First-principles data

Crystal  Space group  Case  Functional  Remark  Minimum Pd–O interatomic distance in charge state +3 [angstrom]  Magnitude of the Pd displacement from its lattice site for defect charge +3 [angstrom]
ferroelectric LiTaO3  R3c, no. 161  Pd at the Ta position (Pd_{Ta})  hybrid DFT (HSE06)  this charge state isn't settled  1.92  0.26